Calculated properties

TM gives LuInSc2Tl4Se8 (C2/m) (remark: doubtful: it includes the strain energy of another functional's geometry) an alloy formation enthalpy from the P2/m parent compounds LuScTl2Se4 and InScTl2Se4 of 5.745 meV/atom.